DFT results

an isolated pair of neutral Rb and Xe atoms, lowest electronic state found, classical scattering by the repulsive part of the potential, by centre-of-mass energy / scalar-relativistic r2SCAN (remark: not checked against measurements) / cross section for momentum transfer at an energy of 100 eV 6.20 Å² / cross section for momentum transfer at an energy of 300 eV 3.60 Å² / cross section for momentum transfer at an energy of 1000 eV 1.89 Å² / cross section for momentum transfer at an energy of 3000 eV 0.991 Å²
Sb–Lu pair (neutral atoms, isolated), lowest state found, referenced to the free atoms / scalar-relativistic LDA (remark: not checked against measurements) / interaction energy at a separation of 1.5 Å 32.47 eV / interaction energy at a separation of 1.6 Å 20.81 eV / interaction energy at a separation of 1.8 Å 7.521 eV / interaction energy at a separation of 2 Å 1.089 eV / interaction energy at a separation of 2.2 Å -1.938 eV / interaction energy at a separation of 2.4 Å -3.120 eV
Sb-doped ZnO (P63mc, 2.08% of Zn sites substituted, 8.8×10²⁰ cm⁻³), neutral dopant in a 3m configuration, repeated periodically, cell clamped at the dopant-free r2SCAN lattice, SO coupling ignored / LAK on r2SCAN geometries (remark: not checked against measurements; another form is close in energy, and other methods may prefer it) / penetration of the Fermi level into the rigid conduction band of the undoped host filled with as many electrons 1.024 eV / g(E_F) of the undoped host in the rigid-band model at equal electron concentration 1.7e+21 per eV per cm³
Sb_4 cluster adsorbed on Mo(110), no reaction with the surface / r2SCAN+rVV10 (remark: this method missed its lab check; a much lower form may have been missed) / energy of the heaped or upright form less the flat-lying form 4.70 eV
gas-phase protolysis Cu(iPr-amd) + N2H4 → Cu(NH2NH) + HiPr-amd, HiPr-amd: N,N'-diisopropylacetamidine, iPr-amd: N,N'-diisopropylacetamidinate / ωB97X-D3(BJ) / singlet TS entropy relative to isolated reactants (T = 298 K, p = 1 bar) -180.2 J/(mol K) / zero-point energy correction to the activation enthalpy from separated reactants (singlet pathway) -3.7 kJ/mol
monoclinic Hf₀.₅Zr₀.₅O₂, space group P21/c, doped with scandium (12.5% of cation sites) and containing 3.12% compensating oxygen vacancies, +2% biaxial strain relative to the polar phase's (001) plane, lowest-energy orientation for this phase, one Hf₁₄Zr₁₄Sc₄O₆₂ SQS cell / r2SCAN+rVV10 (remark: not checked against measurements) / minimum pseudocubic lattice parameter 5.144 angstrom / middle pseudocubic lattice parameter 5.145 angstrom / longest pseudocubic lattice constant 5.320 angstrom
non-crystalline InGaZnO₄, O atom (bonded to 3 Ga; 3.78 Å from the defect) at interstitial H (charge -1; as H on metal; nearest metals In at 2.1 Å, In at 2.1 Å, Zn at 2.7 Å, Ga at 2.7 Å and In at 2.7 Å) / HSE06 on r2SCAN geometries (remark: such values missed their lab check; a learned potential made the glass; usually not the lowest form at this charge) / ¹⁷O QCC (C_Q) 5.45 MHz
Mo–Bi pair (neutral atoms, isolated), lowest state found, referenced to the free atoms / scalar-relativistic r2SCAN (remark: not checked against measurements) / interaction energy at a separation of 0.9 Å 475.6 eV / interaction energy at a separation of 1 Å 304.1 eV / interaction energy at a separation of 1.1 Å 200.3 eV
loss of one H atom from adsorbed CHNH₂ to the N/Ti-terminated TiN(100) surface, leaving CNH₂* and H* / rev-vdW-DF2 (remark: not checked against measurements) / reaction energy for separately adsorbed reactants and products 1.19 eV
β-Si₃N₄(0001) covered with NH₂ (6.0 nm⁻²) and NH (6.0 nm⁻²), band of the antisymmetric N-H stretch of hydrogen-bonded NH2 bonded to Si (the lower in wavenumber of 2 such; 3 modes per cell) at the reacting site after the step N-MoF5* + N2H4 → N-MoF4(NHNH2)* + HF (earlier: MoF6 binds at N-H and loses F as HF; one surface proton had also moved), simulation cell of 1.5 nm² / r2SCAN+rVV10 (remark: not checked against measurements; the product may have lower forms) / IR intensity per cell with the field normal to the surface 34 km/mol
freestanding Hf₀.₅Zr₀.₅O₂ membrane with (1̄01) faces and 4 cation layers, derived from the monoclinic P21/c polymorph, bare, with alternating planes of hafnium and zirconium / HSE06 on r2SCAN+rVV10 geometries (remark: not checked against measurements; the film left that phase as it relaxed, and what it became depends on the search; the k-mesh can miss a band edge) / energy from the valence band maximum to the vacuum level (average of both surfaces) 7.33 eV / EA (average of both surfaces) 1.81 eV / calculated band gap (counting any surface states) 5.53 eV
Si₃₂P₄O₇₄ model of phosphosilicate glass with one phosphorus atom per eight silicon atoms, one CO2 molecule, passing through a ring of 10 Si and 10 O at one periodic cell's bottleneck, centred 2.09 Å from the nearest atom of the undisturbed structure, closest contact 2.52 Å between C of the gas and O of the glass / r2SCAN on r2SCAN+rVV10 geometries (remark: not checked against measurements; the glass is a bond-switching model) / permeation activation energy E_P (maximum along the most favorable pathway through the glass, measured from the free gas) 1.01 eV / diffusion barrier (highest point on the lowest-barrier path through the glass, relative to the lowest-energy site) 1.19 eV
amorphous In-Ga-Zn-O (In:Ga:Zn = 10:1:1), Ga atom (bonded to 5 O at 1.89 to 2.15 Å), non-defective cell, melt-quench realization 2 / LAK on r2SCAN geometries (remark: such values missed their lab check; a learned potential made the glass) / nuclear quadrupole coupling constant C_Q of ⁷¹Ga 15.4 MHz
bcc tungsten (110) junction containing 12.3 nitrogen atoms per square nanometre at the interface, lower layer first, close-packed rows parallel / LAK + Landauer transport (remark: the same calculation in r2SCAN missed its lab check on sharp joins of pure metals; an idealized interface) / resistance-area product 1.42 fΩ m² / average reflection probability R 49.8 % / Landauer–Büttiker conductance per unit area 0.3499 ×10¹⁵ S/m²
dissociative ionization of gaseous AlCl₂(NH₃) by electron impact to give AlCl₂ + NH₃⁺ + 2 e⁻ / ωB97M-V//ωB97X-D3(BJ) (remark: not checked against measurements) / thermochemical reaction threshold ΔE(0 K) 11.24 eV
Ti3P [P42/n] / rev-vdW-DF2 (remark: not checked against measurements) / enthalpy of formation at 298 K from solid Ti and black phosphorus (harmonic approximation) -0.884 eV per atom